[binary-encounter-Bethe (BEB) theory on G0W0 levels//ωB97X-D3(BJ)] gaseous PhPO3H2, name: phenylphosphonic acid (remark: not checked against measurements): total cross section for ionization by electron impact at 10 eV = 0.107 Å², total cross section for ionization by electron impact at 12 eV = 0.822 Å², total cross section for ionization by electron impact at 15 eV = 2.76 Å², total cross section for ionization by electron impact at 20 eV = 7.09 Å², total cross section for ionization by electron impact at 30 eV = 13.9 Å², total cross section for ionization by electron impact at 50 eV = 19.9 Å²
[binary-encounter-Bethe (BEB) theory on Hartree-Fock orbitals with an ωB97M-V threshold] gaseous S(NEt2)2, name: bis(diethylamido)sulfur (remark: not checked against measurements): total cross section for ionization by electron impact at 10 eV = 0.491 Å², total cross section for ionization by electron impact at 12 eV = 1.41 Å², total cross section for ionization by electron impact at 15 eV = 3.63 Å², total cross section for ionization by electron impact at 20 eV = 9.70 Å², total cross section for ionization by electron impact at 30 eV = 19.1 Å², total cross section for ionization by electron impact at 50 eV = 27.2 Å²
[binary-encounter-Bethe (BEB) theory on G0W0 levels//ωB97X-D3(BJ)] gaseous AlCl2(NEt2), name: dichloro(diethylamido)aluminium (remark: not checked against measurements): total cross section for ionization by electron impact at 10 eV = 0.149 Å², total cross section for ionization by electron impact at 12 eV = 0.481 Å², total cross section for ionization by electron impact at 15 eV = 2.90 Å², total cross section for ionization by electron impact at 20 eV = 8.42 Å², total cross section for ionization by electron impact at 30 eV = 16.1 Å², total cross section for ionization by electron impact at 50 eV = 22.2 Å²
[binary-encounter-Bethe (BEB) theory on G0W0 levels//ωB97X-D3(BJ)] gaseous BBrI2, name: bromodiiodoborane (remark: not checked against measurements): total cross section for ionization by electron impact at 10 eV = 0.0691 Å², total cross section for ionization by electron impact at 12 eV = 1.56 Å², total cross section for ionization by electron impact at 15 eV = 4.64 Å², total cross section for ionization by electron impact at 20 eV = 9.02 Å², total cross section for ionization by electron impact at 30 eV = 14.0 Å², total cross section for ionization by electron impact at 50 eV = 16.9 Å²
[binary-encounter-Bethe (BEB) theory on G0W0 levels//ωB97X-D3(BJ)] gaseous RuF(NH2), name: amidofluororuthenium (remark: not checked against measurements): total cross section for ionization by electron impact at 10 eV = 0.137 Å², total cross section for ionization by electron impact at 12 eV = 0.636 Å², total cross section for ionization by electron impact at 15 eV = 1.79 Å², total cross section for ionization by electron impact at 20 eV = 3.89 Å², total cross section for ionization by electron impact at 30 eV = 6.74 Å², total cross section for ionization by electron impact at 50 eV = 9.18 Å²
[binary-encounter-Bethe (BEB) theory on G0W0 levels//ωB97X-D3(BJ)] gaseous AlH3(NEtMe2), name: (ethyldimethylamine)trihydridoaluminium (DMEAA) (remark: not checked against measurements): total cross section for ionization by electron impact at 10 eV = 0.00605 Å², total cross section for ionization by electron impact at 12 eV = 0.904 Å², total cross section for ionization by electron impact at 15 eV = 2.80 Å², total cross section for ionization by electron impact at 20 eV = 7.04 Å², total cross section for ionization by electron impact at 30 eV = 13.1 Å², total cross section for ionization by electron impact at 50 eV = 17.6 Å²
[binary-encounter-Bethe (BEB) theory on G0W0 levels//ωB97X-D3(BJ)] gaseous BMe2(NEt2), name: (diethylamino)dimethylborane (remark: not checked against measurements): total cross section for ionization by electron impact at 10 eV = 0.130 Å², total cross section for ionization by electron impact at 12 eV = 0.570 Å², total cross section for ionization by electron impact at 15 eV = 2.64 Å², total cross section for ionization by electron impact at 20 eV = 7.86 Å², total cross section for ionization by electron impact at 30 eV = 15.4 Å², total cross section for ionization by electron impact at 50 eV = 21.5 Å²
[binary-encounter-Bethe (BEB) theory on G0W0 levels//ωB97X-D3(BJ)] gaseous Al(NH2)3, name: triamidoaluminium (remark: not checked against measurements): total cross section for ionization by electron impact at 10 eV = 0.138 Å², total cross section for ionization by electron impact at 12 eV = 0.851 Å², total cross section for ionization by electron impact at 15 eV = 2.10 Å², total cross section for ionization by electron impact at 20 eV = 4.61 Å², total cross section for ionization by electron impact at 30 eV = 8.09 Å², total cross section for ionization by electron impact at 50 eV = 10.9 Å²
[binary-encounter-Bethe (BEB) theory on G0W0 levels//ωB97X-D3(BJ)] gaseous Co(SiH3)(CO)4, name: tetracarbonyl(silyl)cobalt (remark: not checked against measurements): total cross section for ionization by electron impact at 10 eV = 0.155 Å², total cross section for ionization by electron impact at 12 eV = 0.717 Å², total cross section for ionization by electron impact at 15 eV = 1.89 Å², total cross section for ionization by electron impact at 20 eV = 5.09 Å², total cross section for ionization by electron impact at 30 eV = 11.1 Å², total cross section for ionization by electron impact at 50 eV = 16.7 Å²
[binary-encounter-Bethe (BEB) theory on G0W0 levels//ωB97X-D3(BJ)] gaseous V(SH)3, name: tris(sulfanyl)vanadium (remark: not checked against measurements): total cross section for ionization by electron impact at 10 eV = 0.0902 Å², total cross section for ionization by electron impact at 12 eV = 1.33 Å², total cross section for ionization by electron impact at 15 eV = 3.85 Å², total cross section for ionization by electron impact at 20 eV = 7.80 Å², total cross section for ionization by electron impact at 30 eV = 12.8 Å², total cross section for ionization by electron impact at 50 eV = 16.2 Å²
[binary-encounter-Bethe (BEB) theory on G0W0 levels//ωB97X-D3(BJ)] gaseous GeF2(NH2), name: amidodifluorogermanium (remark: not checked against measurements): total cross section for ionization by electron impact at 10 eV = 0.0127 Å², total cross section for ionization by electron impact at 12 eV = 0.163 Å², total cross section for ionization by electron impact at 15 eV = 0.593 Å², total cross section for ionization by electron impact at 20 eV = 2.03 Å², total cross section for ionization by electron impact at 30 eV = 4.51 Å², total cross section for ionization by electron impact at 50 eV = 6.91 Å²
[binary-encounter-Bethe (BEB) theory on G0W0 levels//ωB97X-D3(BJ)] gaseous CoI(CO), name: carbonyliodocobalt (remark: not checked against measurements): total cross section for ionization by electron impact at 10 eV = 0.418 Å², total cross section for ionization by electron impact at 12 eV = 1.56 Å², total cross section for ionization by electron impact at 15 eV = 3.26 Å², total cross section for ionization by electron impact at 20 eV = 5.56 Å², total cross section for ionization by electron impact at 30 eV = 8.93 Å², total cross section for ionization by electron impact at 50 eV = 11.5 Å²
[binary-encounter-Bethe (BEB) theory on Hartree-Fock orbitals with an ωB97M-V threshold] gaseous MoOS, name: oxosulfidomolybdenum (remark: not checked against measurements): total cross section for ionization by electron impact at 10 eV = 0.221 Å², total cross section for ionization by electron impact at 12 eV = 0.727 Å²
[binary-encounter-Bethe (BEB) theory on G0W0 levels//ωB97X-D3(BJ)] gaseous Cr(CO)5(PF3), name: pentacarbonyl(trifluorophosphine)chromium (remark: not checked against measurements): total cross section for ionization by electron impact at 10 eV = 0.419 Å², total cross section for ionization by electron impact at 12 eV = 0.971 Å², total cross section for ionization by electron impact at 15 eV = 1.88 Å², total cross section for ionization by electron impact at 20 eV = 5.48 Å², total cross section for ionization by electron impact at 30 eV = 13.0 Å², total cross section for ionization by electron impact at 50 eV = 20.6 Å²
[binary-encounter-Bethe (BEB) theory on G0W0 levels//ωB97X-D3(BJ)] gaseous PMe, name: methylphosphorus (remark: not checked against measurements): total cross section for ionization by electron impact at 10 eV = 0.188 Å², total cross section for ionization by electron impact at 12 eV = 0.723 Å², total cross section for ionization by electron impact at 15 eV = 1.66 Å², total cross section for ionization by electron impact at 20 eV = 3.41 Å², total cross section for ionization by electron impact at 30 eV = 5.66 Å², total cross section for ionization by electron impact at 50 eV = 7.12 Å²
[binary-encounter-Bethe (BEB) theory on Hartree-Fock orbitals with an ωB97M-V threshold] gaseous Zn(vinyl)2, name: divinylzinc (remark: not checked against measurements): total cross section for ionization by electron impact at 10 eV = 0.0793 Å²